Computed values

crystal  case  functional  remark  γ_surf [J m-2]
antiperovskite Ca3SbN  (110)-oriented surface  DFT-r2SCAN  may be polar  1.69